DFT results

formula & space group & case & theory & remark & result \\
\hline
alpha-Ti & - & - & vdW-DF-C09 & - & density of states within about 0.2 eV of the Fermi level 1.042 states/eV per atom; mean Fermi velocity 2.810 10⁵ m/s \\
tetragonal CuTa & P4/mmm & - & PBE & - & density of states within about 0.2 eV of the Fermi level 0.905 states/eV per atom; mean Fermi velocity 4.899 10⁵ m/s; shear modulus (Hill average) 55.74 GPa; Young's modulus (Hill average) 151.3 GPa; elastic constant C11 241.9 GPa; elastic constant C12 158.0 GPa \\
fcc Pt & - & - & LDA & - & density of states within about 0.2 eV of the Fermi level 1.735 states/eV per atom; mean Fermi velocity 4.442 10⁵ m/s \\
AuSb3 & P4/mmm & - & rSCAN & doubtful & density of states within about 0.2 eV of the Fermi level 0.439 states/eV per atom; mean Fermi velocity 10.68 10⁵ m/s \\
orthorhombic Sn₂InAg₅ & Pmm2 & biaxial ε∥ = +2.4%, (010) plane & r2SCAN & - & density of states within about 0.2 eV of the Fermi level 0.284 states/eV per atom; energy relative to the unstrained cell 6.937 meV/atom; mean in-plane stress, positive in tension 2.206 GPa \\
tetragonal Ni₂La₃B₂N₃ & I4/mmm & biaxial ε∥ = +1.2%, (001) plane & r2SCAN & - & density of states within about 0.2 eV of the Fermi level 0.331 states/eV per atom; energy relative to the unstrained cell 2.790 meV/atom; mean in-plane stress, positive in tension 2.735 GPa \\
HfNiGe2Si2 & F222 & - & LDA & - & density of states within about 0.2 eV of the Fermi level 0.542 states/eV per atom \\
L12 NiFe₃ & - & - & r2SCAN & - & density of states within about 0.2 eV of the Fermi level 1.004 states/eV per atom; mean Fermi velocity 3.159 10⁵ m/s; spin polarisation near the Fermi level -75.30 %; largest spin moment on one atom 2.878 μB \\
trigonal FeTe₂ & P3̄m1 & - & rev-vdW-DF2 & not the ground state & density of states within about 0.2 eV of the Fermi level 1.156 states/eV per atom; mean Fermi velocity 2.597 10⁵ m/s; spin polarisation near the Fermi level -62.68 %; largest spin moment on one atom 1.073 μB \\
rhombohedral SrAg₄AsBi & R3m & in the SrAg₄SbBi lattice & PBEsol & - & density of states within about 0.2 eV of the Fermi level 0.173 states/eV per atom \\
hexagonal Cu₅Ni₄Co & P6̄m2 & pressurized to 20 GPa & revPBE & - & density of states within about 0.2 eV of the Fermi level 0.817 states/eV per atom; spin polarisation near the Fermi level -22.63 %; largest spin moment on one atom 1.521 μB \\
hexagonal ReTaSe₄ & P6̄m2 & - & PBEsol & - & density of states within about 0.2 eV of the Fermi level 0.772 states/eV per atom \\